Simulation summary

At the r2SCAN level, lithium orthotantalate (P2/c) shows a shear modulus of 64 GPa and a Young's modulus of 158 GPa.